Calculated properties

Within PBEsol, monoclinic SnSi3O8 [C2] (+3% biaxial strain in the (001) plane) is found to have a volume of 16.6 Å³ per atom.